First-principles data

the reaction Mo(Cp)* + H* → Mo* + CpH* on Mo(321) | rev-vdW-DF2 (remark: the saddle is only one stage's, and another may be higher; DFT didn't follow the whole path) | breaking Mo-C bond distance at the TS 2.51 angstrom | C-H bond length in the transition state (forming bond) 1.21 angstrom | imaginary frequency of the transition state (magnitude, rigid slab) 418 1/cm | net Bader charge of the adsorbate at the transition state -0.67 e | E$_{ZPE}$(TS) − E$_{ZPE}$(IS) 0.10 eV
formation of Mo(NH$_2$)* and C$_6$H$_6$* from Mo(C$_6$H$_6$)(NH$_2$)* on the Mo/N-terminated (001) facet of β-phase Mo$_2$N | rev-vdW-DF2 (remark: DFT didn't follow the whole path) | breaking Mo-C bond distance at the TS 2.21 angstrom | imaginary frequency of the transition state (magnitude, rigid slab) 26 1/cm | net Bader charge of the adsorbate at the transition state -0.39 e | E$_{ZPE}$(TS) − E$_{ZPE}$(IS) -0.08 eV